Simulation summary

When the (001) surface of Ti2IrO5 (C2/m) (9.7 Å film) is calculated with vdW-DF2, the E$_{vac}$ − E$_{CBM}$ is 4.2 eV.

When the Cs$_2$Hg$_3$Ge$_2$S$_8$ (001) surface (P-1, no. 2) (8.5 Å thick film) is calculated with GGA-PBEsol, the E$_{vac}$ − E$_{CBM}$ is 3.8 eV.

When the (11-20) surface of AgAlSe2 (P3m1) (3.7 Å film) is calculated with r²SCAN, the E$_{vac}$ − E$_{CBM}$ is 3.2 eV.

When the CdGePAs (010) surface (Cc, no. 9) (12.4 Å thick film) is calculated with HSEsol, the E$_{vac}$ − E$_{CBM}$ is 4.2 eV.

We ran HSEsol on an atomically thin sheet of Hf$_2$VS$_4$Se$_2$ (C2/m, no. 12) (2L) (remark: doubtful) and found that its E$_{vac}$ − E$_{CBM}$ is 5.8 eV.

We ran HISS+SOC on the NaLi$_2$Sb (110) surface (Fm-3m, no. 225) (12.0 Å thick film) and found that its E$_{vac}$ − E$_{CBM}$ is 2.7 eV.

When the Sr$_2$CuO$_2$Br (11-20) surface (R-3m, no. 166) (6.0 Å thick film) is calculated with PBEsol+U+D3, the E$_{vac}$ − E$_{CBM}$ is 1.2 eV.

When the (010) surface of SrWO4 (P2/c) (11.6 Å film) is calculated with GGA-PBEsol, the E$_{vac}$ − E$_{CBM}$ is 3.0 eV.

When the (100) surface of Ba2MgF6 (I4/mmm) (4.0 Å film) is calculated with WC, the E$_{vac}$ − E$_{CBM}$ is 0.6 eV.

We ran HSE06 on the (11-20) surface of delafossite CuAlO2 (R-3m) (10.0 Å film) and found that its E$_{vac}$ − E$_{CBM}$ is 2.3 eV.

When an atomically thin sheet of ScBi$_2$SbSe$_6$ (Cm, no. 8) (2L) is calculated with r2SCAN-L (remark: doubtful), the E$_{vac}$ − E$_{CBM}$ is 5.1 eV.

When the In$_3$AlN$_3$P (010) surface (Cm, no. 8) (7.1 Å thick film) is calculated with HSEsol, the E$_{vac}$ − E$_{CBM}$ is 3.9 eV.

When the K$_2$TiBr$_4$I$_2$ (001) surface (C2/m, no. 12) (12.5 Å thick film) is calculated with r²SCAN, the E$_{vac}$ − E$_{CBM}$ is 4.7 eV.

We ran WC on the (11-20) surface of KBiSSe (R3m) (6.2 Å film) and found that its E$_{vac}$ − E$_{CBM}$ is 3.3 eV.

We ran GGA-PBEsol on the BaAs$_3$ (001) surface (P2$_1$/c, no. 14) (8.5 Å thick film) and found that its E$_{vac}$ − E$_{CBM}$ is 3.3 eV.

We ran HSE06 on the FrGaS$_2$ (100) surface (C2/c, no. 15) (10.3 Å thick film) and found that its E$_{vac}$ − E$_{CBM}$ is 2.3 eV.

When the (11-20) surface of Al3B2As5 (R3m) (5.6 Å film) is calculated with rev-vdW-DF2, the E$_{vac}$ − E$_{CBM}$ is 4.2 eV.

We ran r²SCAN on the K$_2$PbSSe (010) surface (P2$_1$/m, no. 11) (10.8 Å thick film) and found that its E$_{vac}$ − E$_{CBM}$ is 2.3 eV.

We ran HSE06+D3 on a sheet of Zr2Se3Te (C2/m) (2 layers) and found that its E$_{vac}$ − E$_{CBM}$ is 5.0 eV.

We ran r²SCAN on the ULa$_2$O$_6$ (11-20) surface (P-3m1, no. 164) (7.8 Å thick film) and found that its E$_{vac}$ − E$_{CBM}$ is 3.0 eV.

When a sheet of SnTeS4 (C2/m) (2 layers) is calculated with LDA, the E$_{vac}$ − E$_{CBM}$ is 5.3 eV.

We ran TASK on the Cs$_2$PbBr$_4$ (100) surface (C2/m, no. 12) (6.2 Å thick film) and found that its E$_{vac}$ − E$_{CBM}$ is 0.7 eV.

We ran r²SCAN on the AcHO$_2$ (100) surface (P2$_1$, no. 4) (17.0 Å thick film) and found that its E$_{vac}$ − E$_{CBM}$ is 1.0 eV.

We ran r²SCAN on the MgCu$_2$SiS$_4$ (100) surface (I-42m, no. 121) (5.4 Å thick film) and found that its E$_{vac}$ − E$_{CBM}$ is 4.1 eV.